Simulation summary

Task: estimate the CCSD(T) with measured sublimation enthalpies result for the reaction Mo(N(CH3)2)4(g) + 4 HI(g) → Mo(s) + 2 CH3NCH2(g) + 4 CH3I(g) + 2 NH3(g).
Answer: reaction enthalpy at 298 K -1.13 eV